Simulation summary

Calculations on In3GaTe2Se2 [R3m] (+2.25% shear strain between [1-100] and [11-20]) with HSE06+D3(BJ) yield a calculated smallest direct gap of 0.523 eV, an energy relative to the unstrained cell of 1.157 meV/atom and a shear stress of 0.560 GPa. With HISS, we obtain for rhombohedral Ba2MgB2O6 [R-3m] a calculated smallest direct gap of 7.609 eV. With WC, we obtain for monoclinic Cu2BeSiS3Se [Cm] a calculated smallest direct gap of 1.266 eV. With LAK, we obtain for monoclinic RbNa2Sc3Te6 (rubidium sodium scandium telluride) [Cm] a calculated smallest direct gap of 1.698 eV. With HSE06 hybrid DFT, we obtain for rhombohedral CsYS2 (cesium yttrium sulfide) [R-3m] a calculated smallest direct gap of 3.678 eV. Calculations on triclinic Ag2Al2Se2TeS [P1] (at 6 GPa) with r2SCAN meta-GGA yield a calculated smallest direct gap of 1.972 eV. Calculations on orthorhombic HI [Cmc21] (at 1 GPa) with DD-r2SCANH yield a calculated smallest direct gap of 6.016 eV. Calculations on rhombohedral MgGa2As2O7 [R32] with DD-RSH-CAM yield a calculated smallest direct gap of 6.896 eV. Calculations on hexagonal KAgF2 (potassium silver fluoride) [P63/mmc] (-3% biaxial strain in the (11-20) plane) with BLYP yield a calculated smallest direct gap of 2.096 eV. With HSE06+D3, we obtain for orthorhombic ICl [Cmcm] a calculated smallest direct gap of 2.863 eV. With HSE06 hybrid DFT, we obtain for trigonal Mg2CdZn3O6 (magnesium cadmium zinc oxide) [P3m1] (-0.8% biaxial strain in the (10-10) plane) a calculated smallest direct gap of 3.029 eV. Calculations on Ba2Bi2O2S3 [C2/m] (-1.5% biaxial strain in the (100) plane) with r2SCAN+D3(BJ) yield a calculated smallest direct gap of 2.097 eV. With HSE06 hybrid DFT, we obtain for RbSbTe2 [R3m] (on the lattice of KSbTe2) a calculated smallest direct gap of 1.658 eV. Calculations on LaAgOS [P4/nmm] with evGW@r2SCAN yield a calculated smallest direct gap of 2.741 eV. With AM05, we obtain for monoclinic YIn2AlN4 (yttrium indium aluminum nitride) [Pm] a calculated smallest direct gap of 1.060 eV. With PBEsol0, we obtain for rhombohedral ordered Sc0.5Ga0.5N [R3m] a calculated smallest direct gap of 3.932 eV.